First-principles data

When a Zn atom (bonded to 4 O; to 5 O without the defect; 2.16 Å from the defect) at an O vacancy (charge +2; the missing O was bonded to 1 Ga and 2 Zn; nearest metals Zn at 2.2 Å, Ga at 2.5 Å, Zn at 2.8 Å, Ga at 3.1 Å and Ga at 3.5 Å) in amorphous InGaZnO4 (a-InGaZnO4) is calculated with HSE06 on r2SCAN geometries (remark: such values missed their lab check; a learned potential made the glass), the ⁶⁷Zn NMR quadrupolar coupling parameter C_Q is 15.1 MHz.